Simulation summary

Compound & Case & Method & Ga-Cl distance at the transition state (a bond that the reaction forms) [Å] & O-H distance at the transition state (a bond that the reaction forms, shorter of two) [Å] & O-H distance at the transition state (a bond that the reaction forms, longer of two) [Å] & Chlorine–hydrogen separation in the transition state for the bond that breaks [Å] & Oxygen–hydrogen separation in the transition state for the bond that breaks [Å] & Oxygen–gallium separation in the transition state for the bond that breaks [Å] \\
\hline
GaN(10$\bar{1}$0) with each topmost Ga capped by one OH and each topmost N by one H & etch step *Ga + *OH + HCl(g) + H2O(g) → *Ga-Cl + H2O(g) + H2O(g) (HCl turning OH into H2O, with H2O as the proton's relay), 0.99 nm² surface cell & r2SCAN+rVV10 & 2.36 & 0.97 & 0.98 & 2.28 & 1.77 & 2.55 \\